Calculated properties

- Cu(NH3)2Br in No. 15, hole carriers: r2SCAN + spin-orbit coupling peak thermoelectric power factor per relaxation time at 300 K 13 ×10¹⁰ W/(m K² s), peak thermoelectric power factor per relaxation time at 600 K 26 ×10¹⁰ W/(m K² s), peak thermoelectric power factor per relaxation time at 900 K 35 ×10¹⁰ W/(m K² s)